* KNbO3 in P4mm: PBE+D3(BJ) minimum optical phonon frequency ω_min at the Γ point (imaginary modes negative) -122.5 cm⁻¹, mean high-frequency relative permittivity 5.574, polarization-averaged long-wavelength refractive index 2.361, extraordinary minus ordinary refractive index -0.261 [experiment: KNbO3 (Amm2): electronic permittivity 4.69, refractive index 2.2 (single crystal, at 633 nm); KNbO3 (orthorhombic, Amm2): size of the birefringence 0.1323 (single crystal, at 1064 nm)]
* HfTiSi2 in P21/m: SCAN density of electronic states g(E) within roughly 0.2 eV on either side of the Fermi level 0.244 states/eV per atom
* Fe3Co2Ni in P4/mmm, tetragonal, -3.6% biaxial strain in the (001) plane: MEAM (force field) average volume per atom 11.6 A^3/atom
* ordered Zr0.5Hf0.5O2 in P-4m2, tetragonal, at 3 GPa: PBE (remark: without LO-TO splitting) highest optical phonon frequency at Γ 650 cm⁻¹
* fluorite-type CoSi2 in Fm-3m, at 10 GPa: r2SCAN density of electronic states g(E) within roughly 0.2 eV on either side of the Fermi level 0.305 states/eV per atom, average Fermi velocity 8.130 10⁵ m/s, temperature of fusion (T_fus) 2034 K [experiment: CoSi2 (CaF2 type, Fm-3m) at ambient pressure: melting point 1326 °C]
* H2CuSiO4 in Pm, monoclinic: PBEsol ⟨dNN⟩ (Cu site, 14-fold coordination) 2.439 angstrom
* HfS3, sheet: HSE06 calculated energy gap 2.00 eV
* HfZrTi2O8 in C2/m: PBEsol effective mass of electrons 1.09 m_0